First-principles data

monoclinic ZrSnS₂Se₂ (P2/m), +3% biaxial strain in the (100) plane, other dimensions held; PBE+D3(BJ); E_strain 15.05 meV atom⁻¹; mean in-plane stress σ∥ (positive = tensile) 3.442 GPa
monoclinic barium bismuthate (C2/m), +2% biaxial strain in the (100) plane; PET-OMAD-S (machine-learned potential); E_strain 9.008 meV atom⁻¹; mean in-plane stress σ∥ (positive = tensile) 4.299 GPa
tetragonal Ge₂Si (I-4m2), +2% biaxial strain in the (001) plane, other dimensions held; DFT-r2SCAN; E_strain 9.304 meV atom⁻¹; mean in-plane stress σ∥ (positive = tensile) 3.470 GPa
L10 NiFe (P4/mmm), +1% uniaxial strain along [100]; EAM (force field); E_strain 0.695 meV atom⁻¹; uniaxial stress (tension positive) 2.087 GPa
CaCdCl₄, freestanding sheet, +1.5% uniaxial strain in its plane, at right angles to a shortest lattice vector; PET-OMat-S (machine-learned potential); E_strain 0.690 meV atom⁻¹; σ2D (uniaxial, tensile positive) 0.317 N/m
γ-TaNO, +2.25% shear strain between [001] and [010]; PET-MAD-S 1.6 (machine-learned potential); E_strain 1.155 meV atom⁻¹; τ 1.267 GPa
YSc2InN4 (R3m), -3.6% biaxial strain in the (0001) plane; MACE-MPA-0+D3(BJ) (machine-learned potential); E_strain 45.76 meV atom⁻¹; mean in-plane stress σ∥ (positive = tensile) -17.46 GPa
SrYCo4C4 (F222), -2% biaxial strain in the (001) plane; PET-OMat-S (machine-learned potential); E_strain 6.871 meV atom⁻¹; mean in-plane stress σ∥ (positive = tensile) -4.658 GPa
orthorhombic Ag₃Cu₃SnSb (Pmm2), -1% biaxial strain in the (001) plane; PET-OMAD-S (machine-learned potential); E_strain 1.465 meV atom⁻¹; mean in-plane stress σ∥ (positive = tensile) -1.362 GPa
PbF2 (Fm-3m), +3% biaxial strain in the (111) plane, other dimensions held; PET-OMAD-S (machine-learned potential); E_strain 13.65 meV atom⁻¹; mean in-plane stress σ∥ (positive = tensile) 4.075 GPa
orthorhombic bismuth indate (Pnma), +3% biaxial strain in the (001) plane, other dimensions held; PET-OMAD-S+D3(BJ) (machine-learned potential); E_strain 23.66 meV atom⁻¹; mean in-plane stress σ∥ (positive = tensile) 8.624 GPa
monoclinic In₃GaAl₂N₆ (Cm), +2% biaxial strain in the (100) plane, other dimensions held; MACE-MPA-0 (machine-learned potential); E_strain 9.710 meV atom⁻¹; mean in-plane stress σ∥ (positive = tensile) 5.615 GPa
ScGeSbTe4 (Cmme), +1.6% biaxial strain in the (001) plane; DFT (LDA); E_strain 3.812 meV atom⁻¹; mean in-plane stress σ∥ (positive = tensile) 1.175 GPa
hexagonal silica (P6₅22), -0.75% uniaxial strain along [0001]; non-SCC DFTB (tight binding); E_strain 0.271 meV atom⁻¹; uniaxial stress (tension positive) -0.660 GPa
Li2NbOsO6 (R3), -1.6% biaxial strain in the (0001) plane; DFT-PBEsol (remark: doubtful); E_strain 3.367 meV atom⁻¹; mean in-plane stress σ∥ (positive = tensile) -3.304 GPa
TiSiC2 (P63mc), -3% biaxial strain in the (0001) plane; PET-MAD-S 1.6 (machine-learned potential); E_strain 23.39 meV atom⁻¹; mean in-plane stress σ∥ (positive = tensile) -10.69 GPa
wurtzite magnesium oxide, +2.25% biaxial strain in the (0001) plane, other dimensions held; PBE+D3; E_strain 9.981 meV atom⁻¹; mean in-plane stress σ∥ (positive = tensile) 5.452 GPa
paratellurite (tellurium dioxide), -0.8% biaxial strain in the (001) plane; DFT-PBE; E_strain 0.664 meV atom⁻¹; mean in-plane stress σ∥ (positive = tensile) -0.566 GPa
triclinic Sn₄Ge₄Te₉S₃ (P1), -4.5% uniaxial strain along [100]; rVV10; E_strain 8.247 meV atom⁻¹; uniaxial stress (tension positive) -1.794 GPa
rhombohedral Mg₂TiSiO₆ (R3), -2.4% uniaxial strain along [11-20]; rigid-ion Morse (force field); E_strain 4.853 meV atom⁻¹; uniaxial stress (tension positive) -6.717 GPa
trigonal ordered Sn₀.₂₅Ge₀.₇₅ (P-3m1), +1.6% biaxial strain in the (0001) plane, other dimensions held; DFT-PBEsol; E_strain 5.751 meV atom⁻¹; mean in-plane stress σ∥ (positive = tensile) 2.134 GPa
hexagonal Ti₂Cr₂AlN₃ (P6₃mc), -3% biaxial strain in the (0001) plane; MACE-MPA-0 (machine-learned potential); E_strain 20.55 meV atom⁻¹; mean in-plane stress σ∥ (positive = tensile) -11.18 GPa
rhombohedral NiCu₄ (R-3m), +2.4% uniaxial strain along [0001], other dimensions held; MEAM (force field); E_strain 5.335 meV atom⁻¹; uniaxial stress (tension positive) 5.951 GPa
tetragonal Ga₂AlAs₃ (I-4m2), +3% biaxial strain in the (001) plane, other dimensions held; PET-MAD-S 1.6 (machine-learned potential); E_strain 18.23 meV atom⁻¹; mean in-plane stress σ∥ (positive = tensile) 4.027 GPa
monoclinic HfGe₂Si₃N₈ (C2), -3% biaxial strain in the (001) plane; MACE-MPA-0 (machine-learned potential); E_strain 23.55 meV atom⁻¹; mean in-plane stress σ∥ (positive = tensile) -11.97 GPa
rhombohedral antimony (R-3m), -2.4% biaxial strain in the (0001) plane; PET-OMat-S (machine-learned potential); E_strain 8.742 meV atom⁻¹; mean in-plane stress σ∥ (positive = tensile) -1.916 GPa
KScCd2F8 (Cm), +0.75% uniaxial strain along [010]; MACE-MPA-0 (machine-learned potential); E_strain 0.245 meV atom⁻¹; uniaxial stress (tension positive) 0.554 GPa
umangite (Cu₃Se₂), +2.25% shear strain between [001] and [110]; PET-OMat-S (machine-learned potential); E_strain 0.772 meV atom⁻¹; τ 0.621 GPa
orthorhombic ordered Cd₀.₂₅Zn₀.₇₅Te (Amm2), +1.6% uniaxial strain along [001]; AM05; E_strain 0.914 meV atom⁻¹; uniaxial stress (tension positive) 0.626 GPa
Ru4Ge3C (R3), +1.5% uniaxial strain along [0001], other dimensions held; DFT-PBE; E_strain 2.920 meV atom⁻¹; uniaxial stress (tension positive) 4.546 GPa
triclinic ordered ZrBr₁.₅Cl₂.₅ (P1), +2% biaxial strain in the (001) plane, other dimensions held; PBE+D3(BJ); E_strain 1.557 meV atom⁻¹; mean in-plane stress σ∥ (positive = tensile) 0.522 GPa
cubic Rb₂PdF₆ (Fm-3m), -3% biaxial strain in the (001) plane; rev-vdW-DF2; E_strain 3.495 meV atom⁻¹; mean in-plane stress σ∥ (positive = tensile) -1.180 GPa